With r2SCAN+rVV10, we obtain for Rb₄CeDy₃S₈ (rubidium cerium dysprosium sulfide) (R3̄m) a ⟨q_Bader⟩(Rb) of 0.80 e, a ⟨q_Bader⟩(Ce) of 1.88 e, a ⟨q_Bader⟩(Dy) of 1.97 e and a ⟨q_Bader⟩(S) of -1.37 e.
With HSE06, we obtain for CuIr5S8 (F-43m) a calculated E_g (one spin channel) of 0.90 eV.